zinc-blende ZnS, H_S by HSE06 (remark: this method missed its lab check) => maximum stable charge state 1 e, lowest stable charge state -1 e
zinc(II) oxide, Ru_Zn by HSE06 (remark: a charge may not be stable) => maximum stable charge state 3 e
cubic Al8SbAs7 in F-43m, #216, N_i, ordered phase of the alloy by HSE06 (remark: a lower state may be missing; a further charge may be stable; this method missed its lab check) => maximum stable charge state 1 e, lowest stable charge state -3 e
yttrium aluminum garnet (Y3Al5O12), Ir_Al, 16a site, CN = 6 (O), d_avg = 1.92 Å by DD-RSH-CAM (remark: a further charge may be stable; the carriers may be the host's own; a charge may not be stable) => maximum stable charge state 3 e, lowest stable charge state -4 e
Al7BN8 in Cm, Mn on Al's site, an ordered alloy, on the 4b site with 4 N neighbours at a mean 1.90 Å by HSE06 (remark: this method missed its lab check) => maximum stable charge state 2 e